Calculated properties

According to r2SCAN+rVV10, the reaction CH3* + H* → CH4(g) (recombinative desorption) at two top atoms that surface each other across a trough (Si-CH3 and Si-H) on otherwise H-covered Si(110) (1.25 nm² cell) has a zero-point correction to the activation barrier (from the start of the path) of -0.12 eV and a zero-point correction to the reaction energy (to the separated products) of 0.00 eV.
According to HSE06//r2SCAN+rVV10, the removal of one surface atom as GeH2(g) on H adsorbed on clean Ge(100)-p(2×2) with tilted dimers, 1.6 atoms/nm² (1.28 nm² cell) (remark: not checked against measurements; an upper bound) has a removal energy (at the easiest site found, with any ligands taken from the surface) of 4.78 eV.
According to r2SCAN, O vacancy in the vicinity of the a-InGaZn₄O₇/a-Al₂O₃ interface (2.1 Å into the amorphous Al2O3 from interface 2, at a site bonded to 3 Al) (remark: one site in one model; a nearby site is lower; a lower state of another sort isn't counted; not converged with the cell's size; a lower structure may be missing; the same calculation in HSE06 missed its lab check) has an effective correlation energy U (charge +1) of -1.29 eV.
At the RPBE-D3//r2SCAN+rVV10 level, iPrOH adsorbed on bare amorphous InGaZnO4 (coverage 0.86 per nm², intact) (remark: not checked against measurements; one small patch, and a learned potential made the glass) shows an adsorption energy (negative if bound) of -1.56 eV.
At the ωB97X-D3(BJ) level, gaseous WF5(SMe)⁻ (doublet, anion of: pentafluoro(methanethiolato)tungsten) shows a zero-point energy of 1.359 eV.
According to r2SCAN, an O atom (bonded to 3 Ga; to 2 Ga and 1 Zn without the defect; 2.82 Å from the defect) at interstitial H (charge +1; as a hydroxyl; nearest metals Ga at 2.3 Å, In at 2.4 Å, Ga at 2.5 Å, Ga at 2.8 Å and In at 3.0 Å) in a-InGaZnO (In:Ga:Zn = 2:1:1) (remark: not checked against measurements; a learned potential made the glass; without the cell's charged background, about 0.2 eV higher per unit of positive charge; with the core hole its sign may differ) has an initial-state O 1s binding-energy shift (relative to its element's mean in the defect-free film) of 0.52 eV and an initial-state O 1s binding-energy shift (relative to the same atom without the defect) of -0.06 eV.
According to r2SCAN-D4//ωB97X-D3(BJ), the gas-phase dissociative ionization e⁻ + TiCp(OH)3 → TiCp(OH)2⁺ + OH + 2 e⁻ (remark: not checked against measurements) has a thermochemical threshold energy at 0 K of 10.75 eV.
According to optB88-vdW//rev-vdW-DF2, N–O bond cleavage in adsorbed NO, leaving N* and O*, on NiAl(110) with mixed Al/Ni termination (remark: not checked against measurements) has a reaction energy (each species adsorbed separately) of -2.67 eV.
According to scalar-relativistic ωB97M-V, an isolated pair of neutral Rh and Au atoms (lowest electronic state found, classical scattering by the repulsive part of the potential, by centre-of-mass energy) (remark: not checked against measurements) has a momentum-transfer cross section (at 100 eV) of 5.32 Å², a momentum-transfer cross section (at 300 eV) of 3.49 Å², a momentum-transfer cross section (at 1000 eV) of 2.06 Å² and a momentum-transfer cross section (at 3000 eV) of 1.17 Å².
At the optB88-vdW//rev-vdW-DF2 level, *IrCl(CO)₃ + *O → *IrCl(CO)₂ + *CO₂ on Ir(111) (remark: the same calculation in rev-vdW-DF2 missed its lab check; the saddle is only one stage's, and another may be higher; DFT didn't follow the whole path) shows an activation barrier from the separately adsorbed reactants of 1.19 eV.
At the rev-vdW-DF2 level, C₂H₆* -> 2 CH₃* on Si-terminated tetragonal MoSi₂(112) (remark: not checked against measurements) shows a reaction energy (each species adsorbed separately) of -1.24 eV.
According to HSE06, wurtzite GaN alloyed with Zn and Si at 12.5% and 12.5% of the cation sites, respectively (stress-free, one quasi-random Ga36Zn6Si6N48 cell) (remark: this method missed its lab check) has a computed band gap (counting any defect levels) of 2.63 eV.